First-principles data

•N≡Ga2Al dangling bond with an added F, near the interface of Si₃N₄ on polar-face Al₀.₂₅Ga₀.₇₅N, 1.0 Å into the Al0.25Ga0.75N from interface 2, the N face, (000-1), of Al0.25Ga0.75N against Si3N4 by DFT (r2SCAN) (remark: one site in one model; the defect moves or rebonds away from this site; the site was built around H, so may be tight; a lower structure may be missing; the passivant doesn't stay bonded at the defect; its depth differs with its charge; not checked against measurements) => binding energy (positive if bound) relative to interstitial F 6.0 Å into the Al₀.₂₅Ga₀.₇₅N, Fermi level at mid-gap of Al₀.₂₅Ga₀.₇₅N 2.14 eV, energy gained by moving F from an interstitial site 6.0 Å into Al₀.₂₅Ga₀.₇₅N to the bound site, EF at the conduction-band edge of Al₀.₂₅Ga₀.₇₅N 2.14 eV